r²SCAN gives a dilute Mg solute in Zr3AlN [Cmcm] (remark: it replaces Al) a heat of solution ΔH_sol at the solubility limit of 0.38 eV and a misfit volume ΔV of 4.5 Å³ per solute atom.
r2SCAN with HSE06 band edges predicts that interstitial Po (Po_{i}) in hexagonal LaHPo [P-6m2, hexagonal] (remark: further charges may be stable) has a zero-phonon line (ZPL) for electron capture at q = +1 of 1.15 eV, a reorganization energy for electron capture by the q = +1 defect of 0.50 eV, an Eem (radiative e⁻ capture, initial charge +1) of 0.65 eV and a 300 K emission peak width (FWHM) for capture of a CBM electron by the +1 charge state of 0.38 eV.